With RPBE on rescaled rev-vdW-DF2 geometries, we obtain for hafnium replacing one tantalum atom 0.9 Å below the nitrogen-terminated (10-11) face of ε-phase TaN (remark: the same calculation in rev-vdW-DF2 missed its lab check on pure metals) a Hf_Ta defect formation energy with chemical potentials from solid Hf and solid Ta of -0.92 eV and a segregation energy relative to the equivalent site 3.3 Å below the surface (negative if this site is favored) of -0.32 eV.
Calculations on the Si-terminated hexagonal MoSi<sub>2</sub>(10-11) surface with one Si atom 2.7 Å below it replaced by Mg with BEEF-vdW on rescaled rev-vdW-DF2 geometries (remark: the same calculation in rev-vdW-DF2 missed its lab check on pure metals) yield a Mg_Si defect formation energy with chemical potentials from solid Mg and solid Si of 1.25 eV and a segregation energy relative to the equivalent site 4.5 Å below the surface (negative if this site is favored) of -0.12 eV.